Calculations on orthorhombic F$_4$VZn (space group No. 65) (ion: F, by: vacancy, directions: 1) with a learned potential (on structures that it relaxed and DFT didn't) yield a F vacancy migration barrier from a machine-learned potential of 0.57 eV.